First-principles data

## tetragonal Cd3BeS4 (space group I-42m)
r2SCAN meta-GGA results
mass density: 4.47 g/cm^3
energy relative to competing phases: 32 meV/atom
cohesion energy: 3.23 eV atom⁻¹

## antifluorite Li2Te (space group Fm-3m)
r²SCAN+rVV10 results
net magnetic moment μ: 0.00 μB/atom

## tetragonal AgCd2GaSe4 (space group I-42m)
r²SCAN+rVV10 results
shear modulus G: 16 GPa
Young's modulus (Y): 43 GPa

## trigonal Ba(SH)2 (barium bisulfide) (space group P-3m1)
r²SCAN+rVV10 results
shear modulus G: 5 GPa
Young's modulus (Y): 14 GPa

## tetragonal NbV2O6 (space group P42/mnm)
HSE06 hybrid DFT results
calculated minimum direct band gap: 0.95 eV

## orthorhombic Mg2VN3 (space group Cmc21)
DFT (PBEsol) results
bulk modulus B: 121 GPa

## RbAg2I3 (space group Cmcm)
r²SCAN+rVV10 results
formation energy: -0.75 eV atom⁻¹

## ZnTe (zinc telluride), spin-restricted
r2SCAN meta-GGA results
calculated minimum direct band gap: 1.78 eV
measured: ZnTe (F-43m): band gap = 2.2 eV (approximate)

## cubic ZnTiF6 (zinc fluorotitanate) (space group Fm-3m)
r2SCAN meta-GGA results
bulk modulus B: 96 GPa

## tetragonal Mg2SnSiN4 (space group I-42m)
HSE06 hybrid DFT results
calculated minimum direct band gap: 3.18 eV

## tetragonal RuTaO4 (space group I41md)
PBEsol+DMFT at 600 K results
spectral weight on magnetic ions normalised to the total at the poorer edge of the DMFT energy gap, assigned 0 if there is no gap or a broad band sets it: 77 %

## orthorhombic MgScO(BO3) (space group Pmc21)
r2SCAN meta-GGA results
mass density: 3.34 g/cm^3
energy relative to competing phases: 18 meV/atom
cohesion energy: 6.53 eV atom⁻¹
measured: MgScO(BO3) (warwickite, Pnma): density = 3.325 g/cm³ (X-ray diffraction)

## Li4ZnN2 (space group R-3m)
HSE06 hybrid DFT results
calculated E_gap: 2.07 eV

## orthorhombic KLiZrS3 (space group Cmcm)
HSE06 hybrid DFT results
net magnetic moment μ: 0.00 μB/atom

## orthorhombic BeGeN2 (space group Pna21)
r2SCAN meta-GGA results
shear modulus G: 157 GPa
Young's modulus (Y): 377 GPa

## Ba3Te4O11 (space group P-1)
diffusion Monte Carlo on cohesion (with LDA's fixed nodes) results
E_coh (DMC): 4.34 eV atom⁻¹